| Crystal | Symmetry | Functional | Result |
|---|---|---|---|
| K3Y3TiSe8 | R-3m | r²SCAN+rVV10 | EFG Vzz (K) -1.82 ×10²¹ V/m²; quadrupole asymmetry parameter for potassium 0.07; magnitude of the K quadrupole coupling constant 2.66 MHz; highest pure quadrupole resonance frequency of potassium 1.33 MHz; EFG Vzz (Y) 2.20 ×10²¹ V/m²; quadrupole asymmetry parameter for yttrium 0.23 |
| Cr2B3 (chromium boride) | Cmcm, No. 63 | r2SCAN | CIE L* 78; colour parameter a* 1; yellowness (b*) 3; C* 4 |